1. TiCo2Al5 (I4/mmm): r²SCAN+rVV10 DOS near EF (about ±0.4 eV) 0.429 states/eV per atom
2. IrNi2 (I4/mmm): DFT-LDA DOS near EF (about ±0.4 eV) 1.712 states/eV per atom
3. Ag5PdAl9 (R3): HSE03+SOC DOS near EF (about ±0.4 eV) 0.242 states/eV per atom
4. Ta4V3Rh (P4/mmm), Ti substituting for V (site 3 of 3), 1 in 12: mBEEF DOS near EF (about ±0.4 eV) 1.111 states/eV per atom
5. Mn2AuN (R-3m), neutral missing Mn atom (v_Mn), 28-atom supercell: HSE06 hybrid DFT DOS near EF (about ±0.4 eV) 0.344 states/eV per atom, spin polarization near the Fermi level 11.80 %, net spin magnetization integrated over the cell 53.13 Bohr magnetons, maximum atom-resolved spin moment 4.001 Bohr magnetons
6. SrPdAs (P63/mmc), Ag dopant on a Pd site (Ag_Pd), 1 in every 8 substituted: MGGAC (remark: doubtful) DOS near EF (about ±0.4 eV) 0.390 states/eV per atom
7. Nb2V5Mo5 (C2/m), neutral vanadium-on-Nb antisite defect, 36-atom supercell: r2SCAN meta-GGA DOS near EF (about ±0.4 eV) 0.911 states/eV per atom
8. Pt6CuSb (P4/mmm), Zn dopant on a Pt site (Zn_Pt) (next to 4 Cu and 8 Pt), 1 in every 24 substituted: HSE06 hybrid DFT DOS near EF (about ±0.4 eV) 0.442 states/eV per atom
9. B1 HfN, Cd dopant on a Hf site (Cd_Hf), with 6.25% cadmium: rev-vdW-DF2 DOS near EF (about ±0.4 eV) 0.277 states/eV per atom
10. ordered Zr0.5Ti0.5Se2 (P2/m), Na dopant on a Ti site (Na_Ti), with 25% sodium: HSE06 hybrid DFT DOS near EF (about ±0.4 eV) 0.349 states/eV per atom
11. PtTe (R-3m), Ca dopant on a Pt site (Ca_Pt), with 7.14% calcium: HISS DOS near EF (about ±0.4 eV) 0.402 states/eV per atom
12. Nb3MoN4 (P-6m2), neutral Mo vacancy, 32-atom cell: r²SCAN+SOC DOS near EF (about ±0.4 eV) 0.289 states/eV per atom
13. CaIrAl5Ga (P4mm): DFT-LDA DOS near EF (about ±0.4 eV) 0.345 states/eV per atom
14. Pd9Cu2Bi (P4/mmm), Au dopant on a Pd site (Au_Pd) (site 2 of 4), 1 in every 18 substituted: DFT (PBEsol) DOS near EF (about ±0.4 eV) 0.825 states/eV per atom
15. ordered Sr0.75Ca0.25Zn (P4/mmm): r²SCAN+SOC DOS near EF (about ±0.4 eV) 0.680 states/eV per atom
16. Ag2Cu2O3 (Fddd): r2SCAN meta-GGA DOS near EF (about ±0.4 eV) 0.120 states/eV per atom, spin polarization near the Fermi level 7.84 %, maximum atom-resolved spin moment 0.643 Bohr magnetons
17. HfIrAl5 (P4/mmm), Nb dopant on a Hf site (Nb_Hf), 1 in every 4 substituted: r2SCAN meta-GGA DOS near EF (about ±0.4 eV) 0.342 states/eV per atom
18. InVSe2 (P-6m2), Zn dopant on an In site (Zn_In), 1 in every 9 substituted: r²SCAN+SOC DOS near EF (about ±0.4 eV) 0.544 states/eV per atom
19. SrMg6La5 (C2/m), neutral missing Mg atom (v_Mg) (next to 6 La, 6 Mg and 2 Sr), 24-atom supercell: HSE06 hybrid DFT DOS near EF (about ±0.4 eV) 0.900 states/eV per atom
20. PtPdAgGa (P4mm), Zn dopant on a Pt site (Zn_Pt), with 25% zinc: HISS DOS near EF (about ±0.4 eV) 0.256 states/eV per atom
21. HfZr3Sn2N2 (P3m1), Na dopant on a Zr site (Na_Zr) (site 1 of 3), 1 in every 12 substituted: optB88-vdW DOS near EF (about ±0.4 eV) 0.458 states/eV per atom
22. LaZrCo10 (Pmmm): DFT (PBEsol) DOS near EF (about ±0.4 eV) 1.419 states/eV per atom, spin polarization near the Fermi level -61.80 %, maximum atom-resolved spin moment 1.478 Bohr magnetons
23. NbNi2Si2 (I4/mmm): HSE06 hybrid DFT DOS near EF (about ±0.4 eV) 0.330 states/eV per atom
24. Hf4ZrSe6Te4 (P3m1), As dopant on a Te site (As_Te) (site 2 of 4), 1 in every 12 substituted: rVV10 DOS near EF (about ±0.4 eV) 0.251 states/eV per atom